{"formula": "SrCo2V2O8", "sg": "I4_1cd", "xc": "r²SCAN+U", "P_s [μC cm⁻²]": 8.5, "upper limit of the energy barrier to polarisation reversal [meV per atom]": 1.5}